First-principles data

r2SCAN meta-GGA run on Y2PtAg (space group Amm2) finished: distance between the nearest platinum and silver atoms = 2.91 Å, distance between the nearest yttrium and platinum atoms = 2.95 Å, distance between the nearest yttrium and silver atoms = 2.98 Å
r2SCAN meta-GGA run on Tl3Ca (space group Pm-3m, #221) finished: R(450 nm) = 82 %, R(550 nm) = 85 %, R(633 nm) = 88 %, R(650 nm) = 89 %
r2SCAN meta-GGA run on Zn9Ir4Ti11 (space group Cmmm, #65) finished: average Bader volume per Ti atom = 11.3 Å³, average Bader volume per Ir atom = 22.3 Å³, average Bader volume per Zn atom = 17.9 Å³
r2SCAN meta-GGA run on Fe3MoSc2 (space group P63/mmc, #194) finished: Sc 3d projected DOS at the Fermi level (states/eV per Sc atom) = 0.77, Mo 4d projected DOS at the Fermi level (states/eV per Mo atom) = 0.76, Fe 3d projected DOS at the Fermi level (states/eV per Fe atom) = 0.66
r2SCAN+rVV10 run on Bi4In2YBa2 (space group C2/m, #12) finished: average Bader charge of Ba = 1.27 e, average Bader charge of Y = 1.66 e, average Bader charge of In = 0.07 e, average Bader charge of Bi = -1.09 e
r2SCAN+U run on FeTi(PO4)2 (space group P1) finished: magnetization M = 0.0 μ_B/atom
r2SCAN+U run on CoCsHP3O10 (space group C2, #5) finished: formation energy per atom = -2.2 eV per atom
r2SCAN meta-GGA run on Zr2P3S (space group P4mm) finished: incompressibility = 134 GPa
r2SCAN meta-GGA run on NiLaN3 (space group Cmmm, #65) finished: plasma frequency = 1.55 eV, square root of the mean-square Fermi velocity = 3.46 ×10⁵ m/s, resistivity–mean free path product (ρλ) = 82.6 ×10⁻¹⁶ Ω m², smallest principal plasma frequency = 0.83 eV, largest principal plasma frequency = 2.29 eV, resistivity–mean free path product along the best axis = 44.4 ×10⁻¹⁶ Ω m²
HSE06 hybrid DFT run on Ti3HfN2 (space group Amm2, #38) finished: computed E_gap = 0.0 eV
r2SCAN+rVV10 run on BaMnZnP (space group P4/nmm) finished: DOS at EF = 0.44 per eV per atom
r2SCAN meta-GGA run on Au4Er (space group I4/m, #87) finished: G-modulus = 33.6 GPa, Young's modulus = 92.8 GPa, ν = 0.38, ρ = 16.9 g/cm3, hydrostatic bulk modulus = 132 GPa, universal anisotropy = 1.3